[LAK on r²SCAN geometries] low-density non-crystalline InGaZnO4 (mass density 5.53 g/cm³), Zn atom (bonded to 4 O at 1.89 to 2.03 Å), non-defective cell, melt-quench realization 8 (remark: such values missed their lab check; a learned potential made the glass; the sign means little, as η is near 1): electric quadrupole interaction constant C_Q(⁶⁷Zn) = 17.0 MHz